First-principles data

Formula & Symmetry & Theory & Result \\
\hline
triclinic ZnIn₂Se₂S₂ & No. 1 & r2SCAN+rVV10 & shear modulus 20.6 GPa; Young's modulus 52.7 GPa; Poisson ratio 0.28; density 4.86 g/cm³; hydrostatic bulk modulus 39.9 GPa; universal anisotropy index 1.4 \\
rhombohedral Ba₂NiRhZn₆ & No. 166 & DFT (r2SCAN) & states at the Fermi level per eV per atom of its element (Ba 5d) 0.86; states at the Fermi level per eV per atom of its element (Ni 3d) 0.40; states at the Fermi level per eV per atom of its element (Rh 4d) 0.35; states at the Fermi level per eV per atom of its element (Zn 3d) 0.009 \\
orthorhombic LaOF & No. 62 & DFT (r2SCAN) & mean electron effective mass 4.30 electron masses \\
triclinic Cu₅Au₄Ga & No. 2 & DFT (r2SCAN) & elastic constant (C45) 5.3 GPa; elastic constant (C46) 5.4 GPa; elastic constant (C56) 11.2 GPa \\
tetragonal Ni₁₂AlSb₃ & No. 123 & DFT (r2SCAN) & resistivity times mean free path along worst axis 38.5 ×10⁻¹⁶ Ω m² \\
CrI2 & C2/m & r2SCAN+U+rVV10 & electron mass (along b) 0.63 m_e; electron mass (normal to the ab plane) 10 m_e; electron mass (along a) 27 m_e \\
monoclinic RbCe(CO₃)₂ & No. 15 & r2SCAN+U & site moments (Ce) 0.95 μB \\
Zr2Zn3Al & Pmm2 & DFT (r2SCAN) & plasma frequency 3.56 eV; rms Fermi velocity 4.24 ×10⁵ m/s; resistivity times mean free path 16.9 ×10⁻¹⁶ Ω m²; lowest plasma frequency 3.08 eV; highest plasma frequency 4.34 eV; resistivity times mean free path along best axis 11.5 ×10⁻¹⁶ Ω m² \\
MnFe3O5 & Cmcm & DFT (r2SCAN) & Curie Weiss temperature -638 K \\
monoclinic MnNbS₄ & No. 10 & r2SCAN+rVV10 & theoretical band gap 0.0 eV \\
tetragonal Ba₂IrH₅ & No. 107 & DFT (r2SCAN) & nearest neighbours (Ir–H) 1.69 Å; nearest neighbours (Ba–H) 2.83 Å \\
monoclinic K₄CdPd₃O₈ & No. 12 & DFT (r2SCAN) & electrons per atom (filled shells, O 2p) 5.0; band centre from the valence band top (filled shells, O 2p) -3.26 eV \\